DFT results

amorphous B<sub>14</sub>Fe<sub>57</sub>Ni<sub>12</sub>Si<sub>17</sub> | r²SCAN (remark: a learned potential made the glass; this method failed its lab check) | phonon contribution to the thermal conductivity at room temperature: 0.86 W/m-K
amorphous B<sub>6</sub>Co<sub>28</sub>Fe<sub>60</sub>Zr<sub>6</sub> | r²SCAN (remark: a learned potential made the glass; this method failed its lab check) | phonon contribution to the thermal conductivity at room temperature: 0.89 W/m-K
amorphous Co<sub>0.75</sub>Y<sub>0.25</sub> | r²SCAN (remark: a learned potential made the glass; this method failed its lab check) | phonon contribution to the thermal conductivity at room temperature: 0.63 W/m-K
amorphous B<sub>21</sub>Co<sub>11</sub>Fe<sub>68</sub> | r²SCAN (remark: a learned potential made the glass; this method failed its lab check) | phonon contribution to the thermal conductivity at room temperature: 0.92 W/m-K
amorphous Fe55P24Co21 | r²SCAN (remark: a learned potential made the glass; this method failed its lab check) | phonon contribution to the thermal conductivity at room temperature: 0.89 W/m-K
amorphous B<sub>11</sub>Fe<sub>72</sub>P<sub>12</sub>W<sub>5</sub> | r²SCAN (remark: a learned potential made the glass; this method failed its lab check) | phonon contribution to the thermal conductivity at room temperature: 0.79 W/m-K
amorphous Co<sub>88</sub>P<sub>12</sub> | r²SCAN (remark: a learned potential made the glass; some cells are partly ordered; this method failed its lab check) | phonon contribution to the thermal conductivity at room temperature: 0.93 W/m-K
amorphous B<sub>29</sub>Fe<sub>71</sub> | r²SCAN (remark: a learned potential made the glass; this method failed its lab check) | phonon contribution to the thermal conductivity at room temperature: 0.86 W/m-K
amorphous B<sub>10</sub>C<sub>9</sub>Fe<sub>66</sub>W<sub>15</sub> | r²SCAN (remark: a learned potential made the glass; this method failed its lab check) | phonon contribution to the thermal conductivity at room temperature: 0.63 W/m-K
amorphous Fe55Co24B16Ta5 | r²SCAN (remark: a learned potential made the glass; this method failed its lab check) | phonon contribution to the thermal conductivity at room temperature: 0.80 W/m-K
amorphous B<sub>10</sub>Co<sub>42</sub>Fe<sub>39</sub>P<sub>9</sub> | r²SCAN (remark: a learned potential made the glass; this method failed its lab check) | phonon contribution to the thermal conductivity at room temperature: 0.87 W/m-K
amorphous W46Ta29N15Co10 | r²SCAN (remark: a learned potential made the glass; this method failed its lab check) | phonon contribution to the thermal conductivity at room temperature: 0.52 W/m-K
amorphous B<sub>13</sub>Fe<sub>87</sub> | r²SCAN (remark: a learned potential made the glass; this method failed its lab check) | phonon contribution to the thermal conductivity at room temperature: 0.94 W/m-K
amorphous Co<sub>15</sub>Mo<sub>6</sub>Ti<sub>61</sub>W<sub>18</sub> | r²SCAN (remark: a learned potential made the glass; some cells are partly ordered; this method failed its lab check) | phonon contribution to the thermal conductivity at room temperature: 0.67 W/m-K
amorphous Co<sub>59</sub>Fe<sub>28</sub>Y<sub>13</sub> | r²SCAN (remark: a learned potential made the glass; this method failed its lab check) | phonon contribution to the thermal conductivity at room temperature: 0.78 W/m-K
amorphous Fe65B17P13Zr5 | r²SCAN (remark: a learned potential made the glass; this method failed its lab check) | phonon contribution to the thermal conductivity at room temperature: 0.76 W/m-K